Computed values

crystal & symmetry & functional & Drude plasma energy ħΩ_p [eV] & rms band velocity at the Fermi level [×10⁵ m/s] & ρ0 × λ [×10⁻¹⁶ Ω m²] & minimum plasma energy ħω_p [eV] & maximum plasma energy ħω_p [eV] & product of bulk resistivity and mean free path (ρ0λ) along the optimal axis [×10⁻¹⁶ Ω m²] \\
\hline
V4AuC2As & P-6m2 & r2SCAN & 2.97 & 2.47 & 15.3 & 2.74 & 3.08 & 14.1 \\